When Cd2Zn3SeTe4 (R3m) (-0.8% uniaxial strain along [1-100]) is calculated with PBEsol, the ⟨ε⊥⟩ is 0.248 %.
When ordered Mg₀.₇₅Zn₀.₂₅O (Cmmm) (-3% (001) biaxial strain) is calculated with WC, the theoretical band gap is 3.57 eV.
We ran PET-OMat-S (machine-learned potential) on γ′-Ni₄N and found that its bulk modulus B0 is 201 GPa.
When Nb₅Al₂C₃ (R3̄m) is calculated with PET-OMAD-S (machine-learned potential), the softest optical mode frequency at q = 0 (negative if unstable) is 70.99 cm^-1.
We ran r2SCAN on InAlO₃ (P6₃/mmc) and found that its formation energy from the elements is -2.56 eV per atom.
When ordered GaP₀.₅As₀.₂₅Sb₀.₂₅ (P4̄2m) is calculated with MACE-MPA-0+D3(BJ) (machine-learned potential), the softest optical mode frequency at q = 0 (negative if unstable) is 71.28 cm^-1.
We ran PBEsol on ordered Ge₀.₅Sn₀.₅O₂ (Cmmm) and found that its unit cell dimension a is 6.450 Å, its lattice parameter b is 6.562 Å, its c-axis lattice parameter is 3.060 Å, its mass density is 6.547 g/cc and its mean distance to the closest neighbouring atom is 1.929 Å.
We ran RPBE on B2 ScAl and found that its bulk modulus B0 is 73 GPa.
We ran MACE-MPA-0 (machine-learned potential) on Hf₂Ti₂C₃N (R3m) (under 12 GPa pressure) and found that its V/N is 10.8 Å³/atom.
We ran PET-MAD-S 1.6+D3(BJ) (machine-learned potential) on CuBiAsCl (P3m1) and found that its formation energy from the elements is -0.29 eV per atom.
When ordered TaReSe₀.₅Te₃.₅ (P3m1) (under 1.5 GPa pressure) is calculated with r2SCAN+rVV10, the unit cell dimension a is 3.609 Å, the c-axis lattice parameter is 26.55 Å, the mass density is 9.462 g/cc, the mean distance to the closest neighbouring atom is 2.702 Å, the shortest bond length from Se to its first coordination sphere is 2.535 Å and the longest Se bond length in the first coordination shell is 2.535 Å.
We ran PBEsol on In₂AlNSb₂ (P3m1) and found that its near-Fermi-level density of states (DOS, window half-width ≈ 0.2 eV) is 0.216 states/eV per atom.
When gamma-LiAlO₂ is calculated with PBEsol, the unit cell dimension a is 5.173 Å, the c-axis lattice parameter is 6.265 Å, the mass density is 2.611 g/cc, the mean distance to the closest neighbouring atom is 1.807 Å, the shortest bond length from Li to its first coordination sphere is 1.942 Å and the longest Li bond length in the first coordination shell is 2.044 Å. In experiments on it, a = 5.17, c = 6.261 Å (tetragonal) and the density is 2.55 g/cm³ (γ).
When B20 CoSi (P213) is calculated with HSEsol, the theoretical band gap is 0.00 eV.
We ran PBEsol on ordered Mg₀.₅Cd₀.₅S (R3m) (+2% (0001) biaxial strain) and found that its directional harmonic mean hole mass ⟨1/mh*⟩⁻¹ is 0.429 m_e, its total energy per atom referenced to zero strain is 5.540 meV/atom and its half-trace of the in-plane stress tensor (compression negative) is 1.974 GPa.
When InGaAlP₃ (P3m1) is calculated with PBEsol, the polycrystalline transverse sound velocity is 3.295 km/s and the Debye temperature ΘD from the average sound velocity is 390.2 K.